DFT results

| formula | symmetry | case | functional | remark | result |
|---|---|---|---|---|---|
| free-standing (011) slab of polar orthorhombic (Pca21) Hf₀.₅Zr₀.₅O₂ with 8 cation layers | - | polar axis c, Hf and Zr in alternate planes, at -3% biaxial strain, bare, faces named by its polarization as cut | r²SCAN+rVV10 | not checked against measurements; the film left that phase as it relaxed, and what it became depends on the search | mean cation Bader charge in cation layer 7 (counted from the polarization's positive face) 2.64 e; mean cation Bader charge in cation layer 8 (counted from the polarization's positive face) 2.61 e |
| the gas-phase reaction Zr(iPr)4 → ZrH(iPr)3 + propene | - | - | ωB97M-V | - | magnitude of the transition state's imaginary frequency 284 cm-1; C-H distance in the transition state (breaking bond) 1.877 Å; Zr-C distance in the transition state (breaking bond) 2.518 Å; Zr-H distance in the transition state (forming bond) 1.902 Å |
| the gas-phase ion-pair formation e⁻ + IrF2(OH) → IrF2⁺ + OH⁻ + e⁻ | - | - | PBE0-D3(BJ)//ωB97X-D3(BJ) | not checked against measurements | thermochemical threshold energy at 0 K 11.47 eV |
| gas-phase dissociative ionization e⁻ + Te(NMe2)(OH) → Te(OH) + NMe2⁺ + 2 e⁻ | - | - | ωB97M-V//ωB97X-D3(BJ) | not checked against measurements; a ground state's spin is unsure; the ion is taken intact, though it has a lower isomer | thermochemical threshold energy at 0 K 10.76 eV |
| cleavage of chlorine from surface-bound AlClF, with AlF and Cl both staying adsorbed, on RuAl(100) terminated by aluminum | - | - | RPBE//rev-vdW-DF2 | this method puts whole depositions too far uphill | reaction energy (each species adsorbed separately) 0.12 eV |
| 2D GeS (monolayer, SnS prototype) | - | armchair lattice constant changed by -2%, zigzag unchanged, internal coordinates relaxed from a polar input structure | GGA-PBEsol | not checked against measurements | 2D stress along the armchair axis (positive if tensile) -0.58 N/m; 2D stress along the zigzag axis (positive if tensile) -0.60 N/m |
| a-InGaO (In:Ga = 1:1) | - | Ga atom (neighbours O at 1.84, 1.95, 1.97, 1.98 and 2.02 Å; nearest metal Ga at 2.82 Å; 2.48 Å from the defect) at an O vacancy (charge +2; the missing O was bonded to 1 In and 3 Ga; nearest metals In at 2.0 Å, Ga at 2.3 Å, Ga at 2.5 Å, Ga at 2.6 Å and Ga at 2.9 Å) | HSE06 ΔSCF on r²SCAN geometries | not checked against measurements; a learned potential made the glass; without the cell's charged background, about 0.2 eV higher per unit of positive charge | core-level Ga 2p binding-energy shift (relative to its element's mean in the defect-free film) 0.53 eV |
| cubic MgO (magnesium oxide) | Fm3̄m, No. 225 | Mg primary knock-on atom (PKA), single 117 eV recoil event, 6 O nearest neighbours, 184-atom supercell at 0 K, initial velocity ~3° from [100] and 3° from the vector to one of those neighbours, aimed to miss the O atom 2.1 Å ahead by 0.1 Å | r²SCAN molecular dynamics | - | distance of the struck atom from its site (at 384.12 fs) 4.08 Å |
| oxygen vacancy in amorphous In–Ga–Zn–O (In:Ga:Zn = 3:1:2) | - | - | HSE06 (relaxed in HSE06) | a learned potential made the glass; not checked against measurements; the RPA puts such levels lower in energy; leaves out sites that trap nothing; some of its traps are shallow in r2SCAN, and may ionise in a larger cell | standard deviation over sites of the transition level (+2/0) 0.29 eV; standard deviation over sites of the transition level (+2/0, after any downhill hop at each charge) 0.31 eV; standard deviation over sites of the transition level (+2/0, with both charges kept at one site) 0.34 eV |
| two-atom system of uncharged O and Tl in free space | - | lowest electronic state found, relative to the separated-atom limit | scalar-relativistic MP2 | not checked against measurements; lacks spin-orbit coupling, which matters here | interaction energy (1.4 Å apart) 6.437 eV; interaction energy (1.5 Å apart) 1.968 eV; interaction energy (1.6 Å apart) -0.557 eV; interaction energy (1.8 Å apart) -2.585 eV |
| zb-GaN:Ge with Ge on 12.5% of cation sites and compensating cation vacancies on 4.17% | - | fully relaxed Ga₄₀Ge₆N₄₈ supercell, one special quasi-random structure | HSE06 on r²SCAN+rVV10 geometries | not checked against measurements | highest filled level relative to the wurtzite phase's (aligned at the anions) -0.16 eV; lowest empty level relative to the wurtzite phase's (aligned at the anions) -0.13 eV |
| HfAl | Cmcm | off-center Cl on Hf's site | RPBE | not checked against measurements | formation energy relative to that of Cl's most stable site (extreme Hf-rich limit, where a native defect costs no energy) 2.41 eV; formation energy relative to that of Cl's most stable site (extreme Al-rich limit, where a native defect costs no energy) 0.06 eV; formation energy relative to that of Cl's most stable site (chemical potentials midway between their two extremes) 1.23 eV |
| baddeleyite-type hafnium oxide | - | Hf-site Lu, most stable configuration of each charge state | HSE | not checked against measurements | lowest principal value of the elastic dipole (positive if it expands the crystal) (charge -1, Fermi level at the valence band top) 4.4 eV; middle principal value of the elastic dipole (positive if it expands the crystal) (charge -1, Fermi level at the valence band top) 6.4 eV; highest principal value of the elastic dipole (positive if it expands the crystal) (charge -1, Fermi level at the valence band top) 10.4 eV |
| Cu substituting for Co at the coincidence interface of Si-terminated CoSi2(111) with Ta-terminated WC-type TaN(0001) | - | solute at the most compressed of the Co sites, 0.86 nm² of interface per solute, matching 7:12 surface unit cells, rotated 10.9°, TaN at -2.2% and -2.2% strain | r²SCAN | not checked against measurements; an idealized interface, with no sites tried inside the TaN | segregation energy from a substitutional site in bulk CoSi2 (negative if bound) 0.32 eV |
| C2H2 adsorbed on bare Co(0001) | - | coverage 1.19 per nm², intact | rev-vdW-DF2 | - | shortest bond from adsorbate C to surface Co 1.99 Å |
| gaseous Ge(iPr)Cl3 | - | name: trichloro(isopropyl)germane | binary-encounter-Bethe (BEB) theory on Hartree-Fock orbitals with an ωB97M-V threshold | not checked against measurements | electron-impact ionization rate coefficient (Maxwellian electrons, kT = 2 eV) 2.4e-16 m³/s; electron-impact ionization rate coefficient (Maxwellian electrons, kT = 3 eV) 2.6e-15 m³/s; electron-impact ionization rate coefficient (Maxwellian electrons, kT = 5 eV) 2.1e-14 m³/s; electron-impact ionization rate coefficient (Maxwellian electrons, kT = 10 eV) 1.2e-13 m³/s |